{"compound": "amorphous Ga-Zn oxide (Ga:Zn = 1:2)", "system": "O atom (bonded to 2 Ga and 2 Zn; 3.69 Å from the defect) at an O vacancy holding two H (charge +2; as one H on metal and a hydroxyl; the missing O was bonded to 1 Ga and 3 Zn; nearest metals Ga at 1.9 Å, Zn at 1.9 Å, Zn at 2.1 Å, Zn at 2.8 Å and Zn at 3.3 Å)", "method": "DFT-r2SCAN", "remark": "not checked against measurements; a learned potential made the glass; without the cell's charged background, about 0.2 eV higher per unit of positive charge; with the core hole its sign may differ", "initial-state O 1s core-level binding energy shift relative to the O average in the defect-free film [eV]": 0.03, "O 1s binding energy shift in the initial-state approximation, relative to the same atom without the defect [eV]": 0.01}
{"compound": "amorphous SiO2 surface with 4.1 OH groups per nm²", "system": "band of the bend of CH bonded to two C (the 3rd highest in wavenumber of 6 such; 2 modes per cell) at the reacting site after the step O-H* + SiPh(OMe)3 → O-SiPh(OMe)2* + MeOH, cell area 1.5 nm²", "method": "r2SCAN+rVV10", "remark": "not checked against measurements; one small patch, and a learned potential made the glass; the product may have lower forms", "IR intensity per cell with the field normal to the surface [km/mol]": 0.9}
{"compound": "an isolated pair of neutral Sr and Tc atoms", "system": "lowest electronic state found, spin-unrestricted", "method": "scalar-relativistic r2SCAN", "excess of α over β electrons at an interatomic distance of 0.3 Å": 1, "excess of α over β electrons at an interatomic distance of 0.4 Å": 1, "excess of α over β electrons at an interatomic distance of 0.45 Å": 1, "excess of α over β electrons at an interatomic distance of 0.5 Å": 1, "excess of α over β electrons at an interatomic distance of 0.6 Å": 1, "excess of α over β electrons at an interatomic distance of 0.7 Å": 1}
{"compound": "solid Rh(cod)(C5H5)", "system": "molecular solid in P21/c, primitive cell of 4 formula units, assumed to pack like the corresponding cobalt compound", "method": "r2SCAN-D4//rev-vdW-DF2", "remark": "the same calculation in rev-vdW-DF2 missed its lab check on differences between like compounds", "static energy of sublimation ΔE_sub, phonons and molecular vibrations excluded [kJ mol⁻¹]": 96.7, "enthalpy change on sublimation at 298 K [kJ mol⁻¹]": 91.2, "dispersion component (D4) of the static energy of sublimation [kJ mol⁻¹]": 63.2}
{"compound": "gas-phase reaction NbF5(thf) → NbF5 + THF", "system": "thf: tetrahydrofuran", "method": "a collision-limit estimate on CCSD(T)//PBE0-D3(BJ)", "remark": "not checked against measurements", "log10 of the upper limit to the high-pressure-limit rate constant (s⁻¹) at 200 °C": 5.2, "log10 of the upper limit to the high-pressure-limit rate constant (s⁻¹) at 300 °C": 7.5, "log10 of the upper limit to the high-pressure-limit rate constant (s⁻¹) at 400 °C": 9.0}
{"compound": "amorphous InGaZnO4", "system": "Zn atom (bonded to 4 O; 3.87 Å from the defect) at an O vacancy holding two H (charge 0; as two H on metals; the missing O was bonded to 3 In and 1 Zn; nearest metals In at 1.8 Å, Zn at 2.0 Å, In at 2.2 Å, In at 2.6 Å and Ga at 3.5 Å)", "method": "DFT-r2SCAN", "remark": "such values missed their lab check; a learned potential made the glass; includes a lasting rearrangement of the glass", "electric quadrupole interaction constant C_Q(⁶⁷Zn) [MHz]": 26.8, "asymmetry parameter η of the electric field gradient tensor": 0.36}
{"compound": "SiO2 on unstrained Si0.5Ge0.5(001)", "system": "O atom (bonded to 2 Si at 1.62 to 1.64 Å with an angle of 148°; 0.4 Å into the Si0.5Ge0.5 from the interface) in a stack", "method": "PBEsol ΔSCF on HSE06 geometries", "remark": "atoms' shifts narrowly missed their lab check; one small model of the interface; the alloy is an ordered stand-in; includes this model's interface dipole", "O 1s chemical shift from the average binding energy in the bulk-like region of the amorphous SiO2 [eV]": -1.41, "initial-state contribution to the O 1s core-level shift relative to the mean line inside the amorphous SiO2 [eV]": -0.04, "core-hole screening contribution to the O 1s shift with respect to the average line in the interior of the amorphous SiO2 [eV]": -1.37}
{"compound": "an isolated pair of neutral Cl and Cd atoms", "system": "lowest electronic state found", "method": "scalar-relativistic r2SCAN", "energy of the highest occupied orbital at an internuclear distance of 1.3 Å [eV]": -4.11, "energy of the highest occupied orbital at an internuclear distance of 1.4 Å [eV]": -4.31, "energy of the highest occupied orbital at an internuclear distance of 1.5 Å [eV]": -4.51, "energy of the highest occupied orbital at an internuclear distance of 1.6 Å [eV]": -4.70, "energy of the highest occupied orbital at an internuclear distance of 1.8 Å [eV]": -5.06, "energy of the highest occupied orbital at an internuclear distance of 2 Å [eV]": -5.40}
{"compound": "the gas-phase dissociation NbF5(PH3)⁺ (in loosely held pieces) → NbF4(PH3)⁺ + F", "method": "ωB97M-V//ωB97X-D3(BJ)", "remark": "not checked against measurements; DFT may falsely share the charge between the ion's pieces", "energy change on dissociation at 0 K [eV]": 2.92}
{"compound": "amorphous In-Ga-Zn oxide (In:Ga:Zn = 5:1:6)", "system": "In atom (bonded to 5 O at 2.08 to 2.22 Å), defect-free, quenched sample 1", "method": "DFT-r2SCAN", "remark": "such values missed their lab check, which had only other elements; a learned potential made the glass", "C_Q(¹¹⁵In) [MHz]": 206, "asymmetry parameter η of the electric field gradient tensor": 0.52}
{"compound": "initially bare InP(110), after adsorbing 8.2 HCl per nm²", "system": "1.47 nm² cell", "method": "r2SCAN+rVV10", "remark": "a rebuilt layer, which a real surface needn't reach", "initial mean Bader charge of surface In later bonded to 1 added Cl [e]": 0.93, "average Bader charge on surface In atoms with 1 added Cl, after surface modification [e]": 1.09, "average backbond length to P before the modification for surface In bound to 1 of the added Cl (intact backbonds only) [angstrom]": 2.563, "post-modification average In–P back-bond distance (unbroken bonds) at surface In sites with 1 added Cl [angstrom]": 2.526}
{"compound": "h-BN (monolayer, free-standing), defect: O2_N", "method": "r2SCAN+rVV10 with spin–orbit coupling", "remark": "the conduction band edge is a weakly bound state; such values missed their lab check", "donor ionization energy (+1/0) [eV]": 5.46, "(0/-1) level's depth below the conduction band minimum [eV]": 3.38}
{"compound": "amorphous In-Zn-O with In:Zn = 1:5", "system": "Zn atom (bonded to 4 O; 3.56 Å from the defect) at an O vacancy (charge 0; the missing O was bonded to 4 Zn; nearest metals Zn at 1.4 Å, Zn at 1.7 Å, Zn at 2.1 Å, Zn at 2.5 Å and Zn at 3.6 Å)", "method": "DFT-r2SCAN", "remark": "not checked against measurements; a learned potential made the glass; with the core hole its sign may differ", "initial-state Zn 1s core-level binding energy shift relative to the Zn average in the defect-free film [eV]": 0.28, "Zn 1s binding energy shift in the initial-state approximation, relative to the same atom without the defect [eV]": 0.40}
{"compound": "elementary step AlH3F* → AlH3* + F* on the Al-terminated (110) surface of γ-TiAl", "method": "r2SCAN+rVV10//rev-vdW-DF2", "remark": "this method puts whole depositions too far uphill; a bond is so stretched that an adsorbate may be little more than its pieces; the slab's lower magnetic state isn't used", "surface reaction energy ΔE, each adsorbate in its own cell [eV]": 0.82}
{"compound": "In at the symmetric [1-210] tilt grain boundary with (10-11) boundary plane in hcp Ru", "system": "solute concentration at the boundary of 1 atom/0.66 nm²", "method": "DFT-r2SCAN", "remark": "not checked against measurements", "free-surface segregation energy, ΔE_seg^FS, relative to substitutional solute in bulk Ru, with the solute where cleavage leaves it (negative = segregation favored) [eV]": -2.27}
{"compound": "cyclo[CH(SiI3)CHCHCHCH]/Mo3Si(110) adsorption system (Si-terminated surface)", "method": "rev-vdW-DF2", "ΔZPE_ads [eV]": 0, "net Bader charge of the adsorbate [e]": -0.51, "work function change upon adsorption at one adsorbate per 1.35 nm² [eV]": -0.28, "maximum harmonic vibrational wavenumber of the adsorbate [cm-1]": 3138}
{"compound": "amorphous Ga2O3", "system": "O atom (bonded to 3 Ga; 3.26 Å from the defect) at an O vacancy holding one H (charge +1; as H on metal; the missing O was bonded to 3 Ga; nearest metals Ga at 1.9 Å, Ga at 2.2 Å, Ga at 2.3 Å, Ga at 3.3 Å and Ga at 3.7 Å)", "method": "LAK on r2SCAN geometries", "remark": "such values missed their lab check; a learned potential made the glass", "C_Q(¹⁷O) [MHz]": 4.50}
{"compound": "reaction MoH2(Cp)* → MoH2* + (Cp)* on Mo/N-terminated β-Mo2N(001)", "method": "harmonic transition-state theory on optB88-vdW//rev-vdW-DF2", "remark": "the same calculation in rev-vdW-DF2 missed its lab check on barriers; no saddle, and the path may rise further", "log10 of the forward rate constant in s⁻¹ at 200 °C": -0.1, "log10 of the forward rate constant in s⁻¹ at 300 °C": 2.2, "log10 of the forward rate constant in s⁻¹ at 400 °C": 3.7, "log10 of the reverse rate constant in s⁻¹ at 300 °C, per site at unit coverages": 7.3}
{"compound": "restructured clean β-Si3N4(0001) after N-to-Cl exchange of 2.0 N nm⁻² at 3 Cl per N removed", "system": "removal of one surface atom as SiCl4(g), 1.50 nm² surface cell", "method": "HSE06//r2SCAN+rVV10", "remark": "not checked against measurements; a rebuilt layer, which a real surface needn't reach; an upper bound", "E_removal (easiest site found, any ligands from the surface) [eV]": 8.79}
{"compound": "Heusler SnPd2Sc", "method": "RPBE + Boltzmann transport with electron-phonon scattering", "remark": "the same calculation in r2SCAN missed its lab check", "electron-phonon resistivity ρe-ph at T = 295 K [μΩ-cm]": 45.8, "carrier mean free path of the electrons at 295 K, as the ρλ product over the electron-phonon resistivity [nm]": 3.08}
{"compound": "otherwise bare Si(001)-(2×1) with one C atom immediately beneath the site", "system": "reaction SiH2Cl* → SiHCl* + H* (decomposition of an adsorbed fragment; the group's H moves to a surface Si atom that is three or more bonds from its site, and its Si atom bonds to a surface Si atom that is two bonds from its site) at the two atoms of one dimer (Si-SiH2Cl and Si-Cl), 2.36 nm² surface cell", "method": "r2SCAN+rVV10", "remark": "this method missed its lab check on barriers; other bonds change too", "Ea,rev [eV]": 2.16}
{"compound": "a-InGaZnO (In:Ga:Zn = 1:3:2)", "system": "36 Ga atoms, pristine structure from quench run 2", "method": "r2SCAN with semicore states", "remark": "such values missed their lab check; a learned potential made the glass", "⁷¹Ga C_Q magnitude averaged over all sites [MHz]": 17.5, "mean absolute value of C_Q (eQV_zz/h) for ⁷¹Ga in the 31 GaO4 units [MHz]": 16.4, "mean absolute value of C_Q (eQV_zz/h) for ⁷¹Ga in the 5 GaO5 units [MHz]": 24.1}
{"compound": "Cl on O's site in amorphous Ga-Zn oxide (Ga:Zn = 1:5)", "system": "at an O site originally bonded to Zn at 1.96 Å, Zn at 2.00 Å, Zn at 2.02 Å, Zn at 2.03 Å", "method": "DFT-r2SCAN", "remark": "a learned potential made the glass; not checked against measurements; one site in one model", "O-vacancy filling reaction energy vs. ½Cl2 (q_empty = 0, q_filled = +1, EF at CBM, favorable below zero) [eV]": -2.61, "O-vacancy filling reaction energy vs. ½Cl2 (q_empty = +2, q_filled = +1, EF at CBM, favorable below zero) [eV]": -3.31}
{"compound": "palladium silicide", "space_group": "P-62m, No. 189", "system": "N interstitial (N_i), most stable position, N coordination: 2 Si, N source: N2(g)", "method": "RPBE on rescaled r2SCAN geometries", "remark": "not checked against measurements", "heat of solution without zero-point correction [eV]": 2.23, "energy of dissolution (r2SCAN ZPVE included) [eV]": 2.22}